Calculated properties

When Rb₂CuGaBr₆ (Fm-3m) is calculated with HSEsol, the calculated band gap is 0.3 eV. When PbBiSe₂I (R3m) is calculated with rev-vdW-DF2, the calculated band gap is 1.0 eV.